B2 MnAu [Pm-3m] was studied in PBE (remark: not the ground state), where its mass density equals 12.59 g/cm^3, its mean nearest-neighbour (NN) spacing equals 2.784 Å, its cell parameter a equals 3.215 Å and its average distance from the Mn site to its 8 nearest neighbors equals 2.784 Å. Experimentally, it has a = 3.255 Å (β, CsCl type).

ordered W0.125Mo0.875N [Cm] was studied in MACE-MPA-0 (machine-learned potential) (remark: doubtful; without LO-TO splitting), where its highest phonon wavenumber at q = 0 (without LO–TO splitting) equals 660 cm⁻¹.

Within PET-OMat-S (machine-learned potential), Ni3PtGe4 [Pm] is found to have a cell volume per atom of 14.5 A^3/atom.

Within PBE, ordered Ga0.8Al0.2P [I-4m2] is found to have a calculated band gap of 1.61 eV.

SnSiGe2O8 [P-1] was studied in r2SCAN, where its cell volume per atom equals 9.6 A^3/atom.

Nb4NaO5F [P4/mmm] (-1% biaxial strain in the (001) plane) was studied in r2SCAN, where its cell volume per atom equals 12.7 A^3/atom.

BiScAl2O6 [I-42m] (at 4 GPa) was studied in PBEsol, where its calculated minimum direct energy gap equals 2.650 eV.

PbSiCSn [P3m1] (at 1 GPa) was studied in rev-vdW-DF2, where its cell volume per atom equals 20.6 A^3/atom.

Within r2SCAN, Pd2Pt4Si3 [Amm2] (+3.38% shear strain between [010] and [100]) is found to have a calculated band gap of 0.00 eV.

Ge3P4 [P31c] was studied in HSE03, where its calculated band gap equals 0.48 eV.

Within SevenNet-0 (machine-learned potential), ScCsTl2F6 [I4/m] (at 4 GPa) is found to have a cell volume per atom of 19.2 A^3/atom.

Ga4N3P [P3m1] (-3% biaxial strain in the (10-10) plane) was studied in PBE, where its cell volume per atom equals 13.2 A^3/atom.